Calculated properties

| compound | system | theory | remark | result |
|---|---|---|---|---|
| gaseous SiMe3(NHMe) | name: trimethyl(methylamino)silane | G0W0@ωB97X-D3(BJ)//ωB97X-D3(BJ) | not checked against measurements | binding energy of occupied level 10 (counted from the highest, with levels of like energy grouped) 21.6 eV; binding energy of occupied level 11 (counted from the highest, with levels of like energy grouped) 22.0 eV; binding energy of occupied level 12 (counted from the highest, with levels of like energy grouped) 22.9 eV; binding energy of occupied level 13 (counted from the highest, with levels of like energy grouped) 27.0 eV |
| gaseous nPrOH | name: 1-propanol | G0W0@ωB97X-D3(BJ)//ωB97X-D3(BJ) | not checked against measurements | binding energy of occupied level 10 (counted from the highest, with levels of like energy grouped) 22.3 eV; binding energy of occupied level 11 (counted from the highest, with levels of like energy grouped) 25.0 eV; binding energy of occupied level 12 (counted from the highest, with levels of like energy grouped) 31.8 eV |